## tetragonal LiNi2P2 (I4/mmm, tetragonal)
LDA results
electronic density of states near the Fermi level (within about 0.4 eV): 0.507 states/eV per atom

## orthorhombic ordered TaW0.75Mo0.25 (Pmmm, orthorhombic), V_Ta^0 (next to 8 W), periodic cell with 32 atoms
rev-vdW-DF2 results
remark: doubtful: the average over energy may be far from the value at the Fermi level itself, and can even change the other way
electronic density of states near the Fermi level (within about 0.4 eV): 0.814 states/eV per atom

## monoclinic Ti3Co3Ni2Al2 (C2/m, monoclinic)
r2SCAN results
electronic density of states near the Fermi level (within about 0.4 eV): 0.772 states/eV per atom

## Ti3SnH (Pm-3m), neutral Sn-on-Ti antisite, 35-atom cell
r²SCAN+SOC results
electronic density of states near the Fermi level (within about 0.4 eV): 0.814 states/eV per atom

## Fe4RhPt (F-43m), neutral Fe-on-Pt antisite, 24-atom cell
HSE06 results
electronic density of states near the Fermi level (within about 0.4 eV): 0.391 states/eV per atom
spin polarisation near the Fermi level: -43.68 %
total spin magnetic moment of the cell: 54.42 Bohr magnetons
largest single-site spin moment (m_max): 3.483 Bohr magnetons

## SnSiGe2 (P3m1)
LDA results
electronic density of states near the Fermi level (within about 0.4 eV): 0.094 states/eV per atom

## trigonal TaPtSe2Te2 (P-3m1, trigonal), Se_Pt^0, periodic cell with 24 atoms
LAK results
electronic density of states near the Fermi level (within about 0.4 eV): 0.349 states/eV per atom

## Sc5Ru4Ga (P4/mmm), Cd substituting for Ga, 1 in 4
r²SCAN+SOC results
electronic density of states near the Fermi level (within about 0.4 eV): 0.647 states/eV per atom

## monoclinic ordered CoNiGe1.5Si2.5 (Cm, monoclinic), Fe_Co (next to 4 Ge and 4 Si), 25% Fe-doped
HSE06 results
electronic density of states near the Fermi level (within about 0.4 eV): 0.209 states/eV per atom

## A15 V3Co, Ge_Co, sublattice concentration 1/8
r²SCAN+rVV10 results
electronic density of states near the Fermi level (within about 0.4 eV): 0.961 states/eV per atom

## tetragonal SrIr2In2 (I4/mmm, tetragonal)
optB88-vdW results
electronic density of states near the Fermi level (within about 0.4 eV): 0.532 states/eV per atom

## orthorhombic CaPtSb (Pnma, orthorhombic)
PBEsol results
electronic density of states near the Fermi level (within about 0.4 eV): 0.383 states/eV per atom

## orthorhombic Zr4Sn (Imma, orthorhombic), Y_Zr (11-fold site), 6.25% Y-doped
TM results
electronic density of states near the Fermi level (within about 0.4 eV): 1.141 states/eV per atom

## AgNiTe2 (R-3m), neutral O interstitial, 28-atom cell
r2SCAN results
electronic density of states near the Fermi level (within about 0.4 eV): 0.511 states/eV per atom

## alpha-MoB2 (P6/mmm, hexagonal)
PBEsol results
electronic density of states near the Fermi level (within about 0.4 eV): 0.492 states/eV per atom

## hexagonal Ta3V7Ge6 (P-62m, hexagonal), In_Ge (next to 2 Ge, 2 Ta and 7 V), sublattice concentration 1/12
HSE06 results
electronic density of states near the Fermi level (within about 0.4 eV): 0.374 states/eV per atom

## C49 TiSi2
PBEsol results
electronic density of states near the Fermi level (within about 0.4 eV): 0.283 states/eV per atom

## Nb2GaC MAX phase, Sn_Ga, sublattice concentration 1/8
PBEsol results
electronic density of states near the Fermi level (within about 0.4 eV): 0.411 states/eV per atom

## rhombohedral Ni2PbPtO6 (R3, rhombohedral), Al_Pb, sublattice concentration 1/4
r2SCAN results
electronic density of states near the Fermi level (within about 0.4 eV): 0.318 states/eV per atom
spin polarisation near the Fermi level: -27.28 %
total spin magnetic moment of the cell: 0.996 Bohr magnetons
largest single-site spin moment (m_max): 1.633 Bohr magnetons

## Hf2Nb2S7Te (Cm), As substituting for S (site 2 of 7), 1 in 14
r²SCAN+D3(BJ)-ATM+SOC results
electronic density of states near the Fermi level (within about 0.4 eV): 0.416 states/eV per atom

## trigonal Pt4Pd7Ni (P-3m1, trigonal)
PBEsol results
electronic density of states near the Fermi level (within about 0.4 eV): 1.614 states/eV per atom
spin polarisation near the Fermi level: -10.37 %
largest single-site spin moment (m_max): 0.880 Bohr magnetons

## monoclinic Au3Ag2In3 (C2/m, monoclinic), Sn_In (next to 4 Ag and 6 Au), sublattice concentration 1/9
r²SCAN+SOC results
electronic density of states near the Fermi level (within about 0.4 eV): 0.293 states/eV per atom

## trigonal PtPd2Ag3 (P-3m1, trigonal), Cu_Pd (next to 6 Ag and 6 Pd), 25% Cu-doped
HSE06 results
remark: doubtful
electronic density of states near the Fermi level (within about 0.4 eV): 0.311 states/eV per atom

## cubic HfIr2Zn (Fm-3m, cubic), V_Ir^0, periodic cell with 32 atoms
LDA+SOC results
electronic density of states near the Fermi level (within about 0.4 eV): 0.270 states/eV per atom